Formula, Case, Method, Remark, Potential step ΔV under a vertical field of -2 V/nm [mV], Potential step ΔV under a vertical field of 0 V/nm [mV], Potential step ΔV under a vertical field of 2 V/nm [mV]
CuInP2S6-type monolayer of AgBiP2Se6 in its polar form, "the polar form is taken with its dipole pointing up, in an applied vertical field D/ε0, positive upward, atoms held fixed, steps are vacuum above minus below, without the applied field's own drop", HSE06 on r²SCAN+rVV10 geometries, not checked against measurements, -1027.1, 83.6, 1194.1